Calculated properties

orthorhombic Rb₂PdAs₂ (rubidium palladium arsenide) in No. 63 | r2SCAN, of the electrons alone, at long wavelengths | birefringence 0.619 | refractive index 2.625
monoclinic Sc₂Cl₃ (scandium chloride) in No. 12 | r2SCAN, of the electrons alone, at long wavelengths | birefringence 0.934 | refractive index 2.659